## unsupported (100) nanosheet comprising 6 cationic layers of orthorhombic Pca21-ZrO₂, polar c axis, 1×2 surface cell (51 Å²), unpassivated, 2 Dy_Zr + 1 V_O per cell, Dy in the surface cation layer
r2SCAN+rVV10 results
remark: this method missed its lab check; the doped film is only metastable; the doped film is only metastable with the dopants in the middle; includes a rearrangement of a face with the dopants in the middle
Dy segregation energy relative to the film centre, negative when favourable: -0.411 eV per Dy